According to r²SCAN, monoclinic CuPt3Rh (P21/m) has a principal component of the electric field gradient at the rhodium site of 1.39 ×10²¹ V/m², a (Vxx − Vyy)/Vzz at the Rh site of 0.94, a principal component of the electric field gradient at the copper site of 0.79 ×10²¹ V/m², a (Vxx − Vyy)/Vzz at the Cu site of 0.59, a size of the Cu NMR quadrupolar coupling CQ of 4.20 MHz and a highest Cu NQR frequency of 2.22 MHz. According to r2SCAN+rVV10, NaPrTe2 (Fd-3m) has a principal component of the electric field gradient at the sodium site of -0.019 ×10²¹ V/m², a (Vxx − Vyy)/Vzz at the Na site of 0.00, a size of the Na NMR quadrupolar coupling CQ of 0.047 MHz, a highest Na NQR frequency of 0.023 MHz, a principal component of the electric field gradient at the tellurium site of -0.94 ×10²¹ V/m² and a (Vxx − Vyy)/Vzz at the Te site of 0.00. According to r²SCAN, chalcopyrite N2SiZn has a principal component of the electric field gradient at the zinc site of 4.10 ×10²¹ V/m², a (Vxx − Vyy)/Vzz at the Zn site of 0.00, a size of the Zn NMR quadrupolar coupling CQ of 12.1 MHz, a highest Zn NQR frequency of 3.63 MHz, a principal component of the electric field gradient at the silicon site of -0.79 ×10²¹ V/m² and a (Vxx − Vyy)/Vzz at the Si site of 0.00. According to r2SCAN+U, tetragonal ClFeO3Sr2 (P4/nmm) has a principal component of the electric field gradient at the iron site of 3.43 ×10²¹ V/m², a (Vxx − Vyy)/Vzz at the Fe site of 0.00, a principal component of the electric field gradient at the chlorine site of 0.23 ×10²¹ V/m², a (Vxx − Vyy)/Vzz at the Cl site of 0.00, a size of the Cl NMR quadrupolar coupling CQ of 0.463 MHz and a highest Cl NQR frequency of 0.231 MHz. According to r²SCAN, RaMg2RuH8 (P42/mmc) has a principal component of the electric field gradient at the radium site of -21.9 ×10²¹ V/m², a (Vxx − Vyy)/Vzz at the Ra site of 0.00, a principal component of the electric field gradient at the magnesium site of 1.20 ×10²¹ V/m², a (Vxx − Vyy)/Vzz at the Mg site of 0.17, a size of the Mg NMR quadrupolar coupling CQ of 5.75 MHz and a highest Mg NQR frequency of 1.72 MHz. According to r²SCAN, Sr3Pd2Ge3 (Cmcm) has a principal component of the electric field gradient at the palladium site of 4.99 ×10²¹ V/m², a (Vxx − Vyy)/Vzz at the Pd site of 0.38, a size of the Pd NMR quadrupolar coupling CQ of 79.6 MHz and a highest Pd NQR frequency of 23.3 MHz. According to r²SCAN, Sc2ZrZnC (P4/mmm) has a principal component of the electric field gradient at the carbon site of -0.40 ×10²¹ V/m² and a (Vxx − Vyy)/Vzz at the C site of 0.00. According to r2SCAN+rVV10, C26H40P2 (P-1) has a principal component of the electric field gradient at the phosphorus site of -12.4 ×10²¹ V/m² and a (Vxx − Vyy)/Vzz at the P site of 0.14. According to r²SCAN, tetragonal Al2CoFe2PtTi2 (P-4m2) has a principal component of the electric field gradient at the titanium site of 0.60 ×10²¹ V/m², a (Vxx − Vyy)/Vzz at the Ti site of 0.57, a size of the Ti NMR quadrupolar coupling CQ of 3.58 MHz, a highest Ti NQR frequency of 0.741 MHz, a principal component of the electric field gradient at the cobalt site of 1.09 ×10²¹ V/m² and a (Vxx − Vyy)/Vzz at the Co site of 0.65. According to r²SCAN, ScNiIn2 (Cmcm) has a principal component of the electric field gradient at the scandium site of -2.48 ×10²¹ V/m², a (Vxx − Vyy)/Vzz at the Sc site of 0.85, a size of the Sc NMR quadrupolar coupling CQ of 13.2 MHz, a highest Sc NQR frequency of 2.61 MHz, a principal component of the electric field gradient at the nickel site of 2.22 ×10²¹ V/m² and a (Vxx − Vyy)/Vzz at the Ni site of 0.83. At the r²SCAN level, orthorhombic AgSc2Y (Immm) shows a principal component of the electric field gradient at the silver site of -3.03 ×10²¹ V/m² and a (Vxx − Vyy)/Vzz at the Ag site of 0.81. At the r²SCAN level, tetragonal GeO4Rh (I41md) shows a principal component of the electric field gradient at the rhodium site of -7.27 ×10²¹ V/m², a (Vxx − Vyy)/Vzz at the Rh site of 0.10, a principal component of the electric field gradient at the germanium site of -2.94 ×10²¹ V/m², a (Vxx − Vyy)/Vzz at the Ge site of 0.08, a size of the Ge NMR quadrupolar coupling CQ of 13.9 MHz and a highest Ge NQR frequency of 2.32 MHz. At the r²SCAN level, orthorhombic GeK4SiZn2 (Amm2) shows a principal component of the electric field gradient at the zinc site of -14.4 ×10²¹ V/m², a (Vxx − Vyy)/Vzz at the Zn site of 0.25, a size of the Zn NMR quadrupolar coupling CQ of 42.5 MHz, a highest Zn NQR frequency of 12.6 MHz, a principal component of the electric field gradient at the germanium site of -1.35 ×10²¹ V/m² and a (Vxx − Vyy)/Vzz at the Ge site of 0.06. At the r²SCAN level, BaAu2In2 (I4/mmm) shows a principal component of the electric field gradient at the barium site of 7.29 ×10²¹ V/m², a (Vxx − Vyy)/Vzz at the Ba site of 0.00, a size of the Ba NMR quadrupolar coupling CQ of 41.6 MHz, a highest Ba NQR frequency of 20.8 MHz, a principal component of the electric field gradient at the indium site of -4.21 ×10²¹ V/m² and a (Vxx − Vyy)/Vzz at the In site of 0.00. According to r²SCAN, tetragonal AlHfRh2 (P4/mmm) has a principal component of the electric field gradient at the rhodium site of -2.30 ×10²¹ V/m², a (Vxx − Vyy)/Vzz at the Rh site of 0.00, a principal component of the electric field gradient at the hafnium site of 2.40 ×10²¹ V/m², a (Vxx − Vyy)/Vzz at the Hf site of 0.00, a size of the Hf NMR quadrupolar coupling CQ of 196 MHz and a highest Hf NQR frequency of 42.0 MHz. At the r²SCAN level, Ti2Pt9Sb (P4/mmm) shows a principal component of the electric field gradient at the titanium site of -0.37 ×10²¹ V/m², a (Vxx − Vyy)/Vzz at the Ti site of 0.00, a size of the Ti NMR quadrupolar coupling CQ of 2.22 MHz, a highest Ti NQR frequency of 0.475 MHz, a principal component of the electric field gradient at the antimony site of 3.87 ×10²¹ V/m² and a (Vxx − Vyy)/Vzz at the Sb site of 0.00. At the r2SCAN+rVV10 level, monoclinic Cl6K2NaY (P21/c) shows a principal component of the electric field gradient at the potassium site of -0.74 ×10²¹ V/m², a (Vxx − Vyy)/Vzz at the K site of 0.33, a size of the K NMR quadrupolar coupling CQ of 1.08 MHz, a highest K NQR frequency of 0.552 MHz, a principal component of the electric field gradient at the sodium site of -0.157 ×10²¹ V/m² and a (Vxx − Vyy)/Vzz at the Na site of 0.99. According to r²SCAN, orthorhombic C3La2W (Cmce) has a principal component of the electric field gradient at the tungsten site of -19.8 ×10²¹ V/m² and a (Vxx − Vyy)/Vzz at the W site of 0.59. At the r²SCAN level, tetragonal Ni9Sb2Si (P4/mmm) shows a principal component of the electric field gradient at the silicon site of -0.64 ×10²¹ V/m², a (Vxx − Vyy)/Vzz at the Si site of 0.00, a principal component of the electric field gradient at the antimony site of 2.71 ×10²¹ V/m², a (Vxx − Vyy)/Vzz at the Sb site of 0.00, a size of the Sb NMR quadrupolar coupling CQ of 35.6 MHz and a highest Sb NQR frequency of 10.7 MHz. At the r2SCAN+U level, orthorhombic FeO4P (Pbca) shows a principal component of the electric field gradient at the iron site of 2.18 ×10²¹ V/m², a (Vxx − Vyy)/Vzz at the Fe site of 0.88, a principal component of the electric field gradient at the phosphorus site of 0.83 ×10²¹ V/m² and a (Vxx − Vyy)/Vzz at the P site of 0.68. According to r2SCAN+rVV10, Cu2WS4 (P-42m) has a principal component of the electric field gradient at the copper site of 1.69 ×10²¹ V/m², a (Vxx − Vyy)/Vzz at the Cu site of 0.92, a size of the Cu NMR quadrupolar coupling CQ of 8.96 MHz, a highest Cu NQR frequency of 5.08 MHz, a principal component of the electric field gradient at the tungsten site of 7.56 ×10²¹ V/m² and a (Vxx − Vyy)/Vzz at the W site of 0.00. According to r²SCAN, orthorhombic LiN8NdP4 (Pnma) has a principal component of the electric field gradient at the lithium site of 0.085 ×10²¹ V/m², a (Vxx − Vyy)/Vzz at the Li site of 0.76, a size of the Li NMR quadrupolar coupling CQ of 0.083 MHz and a highest Li NQR frequency of 0.045 MHz. At the r²SCAN level, hexagonal Ca4H14Mg3 (P-62m) shows a principal component of the electric field gradient at the magnesium site of 1.91 ×10²¹ V/m², a (Vxx − Vyy)/Vzz at the Mg site of 0.18, a size of the Mg NMR quadrupolar coupling CQ of 9.19 MHz and a highest Mg NQR frequency of 2.74 MHz. According to r2SCAN+rVV10, tetragonal La2Pt2Te (P4/mbm) has a principal component of the electric field gradient at the lanthanum site of 7.78 ×10²¹ V/m², a (Vxx − Vyy)/Vzz at the La site of 0.18, a size of the La NMR quadrupolar coupling CQ of 38.8 MHz, a highest La NQR frequency of 8.28 MHz, a principal component of the electric field gradient at the tellurium site of -34.8 ×10²¹ V/m² and a (Vxx − Vyy)/Vzz at the Te site of 0.00. According to r²SCAN, tetragonal AlCaZn6 (P4/mmm) has a principal component of the electric field gradient at the calcium site of 1.22 ×10²¹ V/m², a (Vxx − Vyy)/Vzz at the Ca site of 0.00, a size of the Ca NMR quadrupolar coupling CQ of 1.20 MHz, a highest Ca NQR frequency of 0.257 MHz, a principal component of the electric field gradient at the aluminum site of 1.11 ×10²¹ V/m² and a (Vxx − Vyy)/Vzz at the Al site of 0.00. According to r²SCAN, monoclinic Ag2Ca2Ga (C2/m) has a principal component of the electric field gradient at the gallium site of 5.33 ×10²¹ V/m², a (Vxx − Vyy)/Vzz at the Ga site of 0.41, a size of the Ga NMR quadrupolar coupling CQ of 22.0 MHz and a highest Ga NQR frequency of 11.3 MHz. At the r2SCAN+rVV10 level, CaGe3Se4 (Pm) shows a principal component of the electric field gradient at the calcium site of 1.27 ×10²¹ V/m², a (Vxx − Vyy)/Vzz at the Ca site of 0.58, a size of the Ca NMR quadrupolar coupling CQ of 1.26 MHz and a highest Ca NQR frequency of 0.259 MHz. At the r²SCAN level, Ba3InZr2O9 (P-3m1) shows a principal component of the electric field gradient at the indium site of -0.39 ×10²¹ V/m², a (Vxx − Vyy)/Vzz at the In site of 0.00, a size of the In NMR quadrupolar coupling CQ of 7.19 MHz, a highest In NQR frequency of 1.20 MHz, a principal component of the electric field gradient at the zirconium site of 0.05 ×10²¹ V/m² and a (Vxx − Vyy)/Vzz at the Zr site of 0.00. At the r²SCAN level, monoclinic F8GaHg2Na (P2/m) shows a principal component of the electric field gradient at the sodium site of -1.91 ×10²¹ V/m², a (Vxx − Vyy)/Vzz at the Na site of 0.83, a size of the Na NMR quadrupolar coupling CQ of 4.81 MHz, a highest Na NQR frequency of 2.67 MHz, a principal component of the electric field gradient at the gallium site of 3.60 ×10²¹ V/m² and a (Vxx − Vyy)/Vzz at the Ga site of 0.66. At the r²SCAN level, CaSbO2Cl (Cmcm) shows a principal component of the electric field gradient at the calcium site of 1.54 ×10²¹ V/m², a (Vxx − Vyy)/Vzz at the Ca site of 0.17, a size of the Ca NMR quadrupolar coupling CQ of 1.52 MHz, a highest Ca NQR frequency of 0.324 MHz, a principal component of the electric field gradient at the antimony site of -30.2 ×10²¹ V/m² and a (Vxx − Vyy)/Vzz at the Sb site of 0.17. According to r²SCAN, tetragonal Bi2FePdTi2 (I-42d) has a principal component of the electric field gradient at the titanium site of -1.62 ×10²¹ V/m², a (Vxx − Vyy)/Vzz at the Ti site of 0.73, a size of the Ti NMR quadrupolar coupling CQ of 9.67 MHz, a highest Ti NQR frequency of 1.95 MHz, a principal component of the electric field gradient at the iron site of 0.37 ×10²¹ V/m² and a (Vxx − Vyy)/Vzz at the Fe site of 0.00. According to r2SCAN+rVV10, rhombohedral AgSTeY (R-3m) has a principal component of the electric field gradient at the silver site of -1.35 ×10²¹ V/m², a (Vxx − Vyy)/Vzz at the Ag site of 0.00, a principal component of the electric field gradient at the yttrium site of 2.35 ×10²¹ V/m², a (Vxx − Vyy)/Vzz at the Y site of 0.00, a principal component of the electric field gradient at the tellurium site of 9.78 ×10²¹ V/m² and a (Vxx − Vyy)/Vzz at the Te site of 0.00.